With LAK with a full core hole on r2SCAN geometries, we obtain for an O atom (neighbours Ga at 1.85 Å (which has 5 O), Zn at 2.15 Å (4 O), In at 2.23 Å (6 O), In at 2.25 Å (5 O); 2.44 Å from the defect) at an O vacancy (charge +2; the missing O was bonded to 2 In and 1 Ga; nearest metals Ga at 2.3 Å, In at 2.5 Å, Zn at 2.6 Å, In at 2.9 Å and Zn at 3.2 Å) in melt-quenched amorphous InGaZnO4 (quench rate 3 K/ps) (1 eV broadening, energy scale calibrated to ZnO's measured peak) (remark: not checked against measurements; a learned potential made the glass; includes a lasting rearrangement of the glass) a peak cross-section of the O K-edge absorption (1st of 3 peaks) of 1.23 Mb, a peak cross-section of the O K-edge absorption (2nd of 3 peaks) of 0.53 Mb and a peak cross-section of the O K-edge absorption (3rd of 3 peaks) of 0.41 Mb.